Calculations on a surface Hf atom (bonded to 4 O and 2 F, and to O of the adsorbate; 1.1 Å below the adsorbate-free surface's top heavy atom) beside intact adsorbed N2O on fluorinated monoclinic HfO2(001), with 7.6 bridging F per nm² (coverage 0.95 per nm²) with PBEsol ΔSCF on r²SCAN+rVV10 geometries (remark: its lab check passed, but had no case like this; one of several forms of this termination; the surface is metastable, as it has a lower form; less sure for a transition metal in a compound) yield a Hf 4f7/2 binding energy shift relative to the substrate peak of 0.20 eV.
With LAK on r²SCAN geometries, we obtain for an O atom (bonded to 1 In and 2 Ga; 3.60 Å from the defect) at interstitial H (charge +1; as a hydroxyl; nearest metals Ga at 2.4 Å, In at 2.6 Å, Zn at 2.7 Å, Ga at 2.9 Å and Zn at 3.4 Å) in amorphous InGaZnO4 of low density (5.24 g/cm³) (remark: such values missed their lab check; a learned potential made the glass) a ¹⁷O quadrupolar coupling constant C_Q of 4.80 MHz.
Calculations on (CH3)3CNH2 adsorbed on the Ir(111) surface with 1.9 preadsorbed EtCp ligands per nm² (1.61 nm² cell) with rev-vdW-DF2 (remark: this method missed its lab check on clean surfaces; the clean surface's cell may differ in width) yield an adsorption energy relative to that on the clean surface (positive = destabilized) of 0.25 eV.
With PW6B95-D3(BJ)//ωB97X-D3(BJ), we obtain for an intermediate of the gas-phase ligand exchange ReF6 + BH3 → ReHF5 + BH2F (doublet, with both the old and the new bonds) (remark: not checked against measurements; strong spin-orbit coupling is left out) an enthalpy relative to the separated reactants at 298 K of -62.6 kJ/mol.
With LAK on r²SCAN geometries, we obtain for bulk SnO2 (P42/mnm) in which I substitutes for 2.08 mol% of the O (dopant density 1.1×10²¹ cm⁻³) (periodic array of neutral dopants, at the undoped r2SCAN lattice, site symmetry m, no spin-orbit coupling) (remark: not checked against measurements; another form is close in energy, and other methods may prefer it) an electron–dopant scattering potential (rms matrix element × cell volume) for states 0.65 Å⁻¹ apart and 1.50 eV from the band edge of 110 eV Å³.
With HSE, we obtain for an arsenic dopant on an oxygen site in ZnO (net spin 0 μB at charge +5 and 1 μB at charge +4, in a metastable form at charge +5) (remark: it has rearranged away from the named sites; one charge is never the lowest (negative U); the same atoms are lower as another defect; an unsure charge correction; one vibration describes it poorly; from an extrapolated curve; such barriers missed their lab check, and real ones can be far lower) a classical electron capture barrier at charge +5 from the configuration coordinate diagram of 0.03 eV, a Marcus barrier height for electron trapping at the defect with charge +5 of 0.04 eV and a non-radiative hole-capture barrier by Marcus theory, starting from charge state +4 of 0.10 eV.
Calculations on an N atom (bonded to H and 2 C, and to Mo of the surface) of intact adsorbed HNEt2 on bare Mo(110) (coverage 0.89 per nm²) with r²SCAN on r²SCAN+rVV10 geometries yield an initial-state Bader charge of N (no core hole) of -1.18 e, a q_Bader(N) with the core hole (hole charge included) of -1.24 e and an extra electrons in the adsorbate's Bader volumes with the core hole relative to the ground state (overestimate of charge transfer) of 0.44.
With r²SCAN+rVV10, we obtain for one HF molecule in non-crystalline As2Se3 (at one cell's bottleneck, centred 2.54 Å from the nearest atom of the undisturbed glass, closest contact H to Se 2.44 Å, at the transition state) (remark: a learned potential made the glass) a net molecular charge (Bader) of -0.08 e, a guest molecule bond length of 0.946 angstrom, a greatest distance moved by any atom of the glass of 0.85 angstrom and an energy cost of deforming the glass of 0.26 eV.
With r²SCAN, we obtain for oxygen vacancy near the Al2O3/In0.5Ga0.5As(110) interface (0.8 Å into the amorphous Al2O3 from interface 2, the lower (110) face of In0.5Ga0.5As against Al2O3, at a site bonded to 2 Al + 1 Ga) (remark: one site in one model; includes a wider rearrangement of the stack; not converged with the cell's size; the same calculation in HSE06 missed its lab check) an effective correlation energy U for defect charge q = -1 of 0.49 eV.
With r²SCAN+rVV10, we obtain for the ligand transfer F* + Hhfac → hfac* + HF, which hands hfac to a top Ga atom (originally bonded to 5 F) on GaF3(01-12), fivefold site (2.01 nm² cell) a transition-state Bader charge of the reacting F atom of -0.73 e and a transition-state Bader charge of the reacting H atom of 0.73 e.
With r²SCAN+rVV10, we obtain for the etch step (*O)3SiF + HCl(g) → (*O)2SiClF + *OH (HCl breaking the Si-O back bond; once the site has reacted with 1 HF) on adsorbate-free α-quartz SiO2(0001) terminated by siloxane bridges (1.44 nm² cell) a Si-Cl distance at the transition state (a bond that the reaction forms) of 2.44 Å, a O-H distance at the transition state (a bond that the reaction forms) of 1.09 Å, a chlorine–hydrogen separation in the transition state for the bond that breaks of 1.71 angstrom, a silicon–oxygen separation in the transition state for the bond that breaks of 1.74 angstrom and a lower bound on the wavenumber of the unstable (imaginary) mode at the TS of 257 1/cm.
With PBEsol ΔSCF on r²SCAN geometries, we obtain for a beryllium dopant on a gallium site paired with a sulfur dopant on an arsenic site in GaAs (charge 0, atom: As with 1 Be at 2.30 Å and 3 Ga at 2.44 to 2.46 Å, 2.3 Å from the defect) (remark: such values missed their lab check; one k-point can split like atoms by about 0.3 eV) a change in arsenic 3d binding energy from its perfect-crystal value of -0.19 eV.